PET-MAD-S 1.6 (machine-learned potential) gives a (0001)-oriented Pb2W surface (P6222) (10.2 Å thick layer) a surface formation energy of 0.48 J m-2.

GGA-PBE gives the (001) surface of PtPdSi2 (P21/m) (6.1 Å film) a surface formation energy of 1.51 J m-2.

GGA-PBE predicts that the (100) surface of IrCu5 (C2/m) (12.5 Å film) (remark: doubtful: it includes the strain energy of another functional's geometry) has a surface formation energy of 1.43 J m-2.

GGA-PBE gives a (11-20)-oriented C4NbZr3 surface (R-3m) (4.9 Å thick layer) a surface formation energy of 3.24 J m-2.

EAM (force field) predicts that a (0001)-oriented δ-Al3Ni2 surface (9.8 Å thick layer) has a surface formation energy of 1.36 J m-2.

GGA-PBE gives a (111)-oriented beta-lead(II) fluoride surface (6.8 Å thick layer) (remark: doubtful: it includes the strain energy of another functional's geometry) a surface formation energy of 0.15 J m-2.

AM05 gives a (110)-oriented NaCl-type sodium bromide surface (4.2 Å thick layer) a surface formation energy of 0.22 J m-2. Experiment gives NaBr (Fm-3m) a surface energy of 0.178 J/m² ((001) face, extrapolated to 0 K, cleavage or contact angle).

r²SCAN gives the (001) surface of ZrSi2 (Cmcm) (7.3 Å film) (remark: doubtful: it includes the strain energy of another functional's geometry) a surface formation energy of 1.57 J m-2.